When Cd2 Mg2 S3 Te1 (space group R3m, rhombohedral) is calculated with DFT-r2SCAN, the lowest optical-branch frequency at the BZ center (negative for an imaginary mode) is 26.24 cm^-1, the Tr(κ_L)/3 at 300 K is 4.691 W/(m·K), the 300 K lattice thermal conductivity (LTC) transverse to the c axis is 6.115 W/(m·K) and the average κ_L at 300 K (isotopically pure) is 4.835 W/(m·K).
We ran MN12-SX on La1 Mg2 Nb1 O6 (space group I4/m, tetragonal) and found that its computed energy gap is 2.8 eV.
We ran DFT-PBEsol on C2 Hf4 Sb1 Te1 (space group P-6m2, hexagonal) and found that its computed energy gap is 0.0 eV.
We ran PET-OMat-S (machine-learned potential) on C49 TiSi2 and found that its lowest optical-branch frequency at the BZ center (negative for an imaginary mode) is 182.3 cm^-1.